We ran DFT-r2SCAN on W2O3(PO4)2 (P21/m) and found that its calculated smallest direct gap is 2.80 eV and its calculated SOC-corrected band gap is 2.75 eV.
When InIrZrMg (F4̄3m) is calculated with DFT-r2SCAN, the calculated smallest direct gap is 1.53 eV and the calculated SOC-corrected band gap is 0.87 eV.
When LiBSe₂ (I4̄2d) is calculated with DFT-HSE06, the calculated smallest direct gap is 2.83 eV and the calculated SOC-corrected band gap is 2.79 eV.
We ran DFT-HSE06 on RhAgCaF₆ (P4₂nm) and found that its calculated smallest direct gap is 3.85 eV and its calculated SOC-corrected band gap is 3.83 eV.